Computed values

Task: estimate the DFT (r2SCAN) result for a-Sn-Zn-O with an Sn:Zn atomic ratio of 2:1 (remark: a learned potential made the glass; not checked against measurements).
Answer: electron effective mass (mean) 0.224 mₑ, high-frequency dielectric constant 4.26 and density 6.33 g/cm³

Task: estimate the TASK result for In-Ga-Zn-O in the amorphous phase, cation composition In:Ga:Zn = 4:2:3 (remark: a learned potential made the glass; not checked against measurements).
Answer: electron effective mass (mean) 0.277 mₑ